First-principles data

Ag2WS4 in I-42m | DFT (LDA) | lowest optical-branch frequency at the BZ center (negative for an imaginary mode): 53.57 cm^-1
BaAu in R-3m, lattice fixed to that of BaIr | DFT-PBEsol (remark: doubtful) | lowest optical-branch frequency at the BZ center (negative for an imaginary mode): 50.78 cm^-1
Mg2LuAg in F-43m | hybrid DFT (HSE06) | lowest optical-branch frequency at the BZ center (negative for an imaginary mode): 92.20 cm^-1
CsK2Cu3As2 in R-3m, at 4 GPa | DFT-PBEsol | lowest optical-branch frequency at the BZ center (negative for an imaginary mode): 72.21 cm^-1